{"formula": "amorphous SiO2 with 4.1 OH per nm²", "case": "reaction O-H* + SiMe2Cl2 → O-SiMe2Cl* + HCl (first ligand exchange), 1.45 nm² cell", "xc": "transition-state theory on HSE06-D3(BJ)//r2SCAN+rVV10 with a CCSD(T) cluster correction", "remark": "r2SCAN+rVV10 missed its lab check on barriers; one patch of a glass that a learned potential made", "log10 of the rate constant (s⁻¹) for reaction from the adsorbed state at 300 °C": -1.3, "log10 of the rate constant (s⁻¹) for reaction from the adsorbed state at 400 °C": 0.6}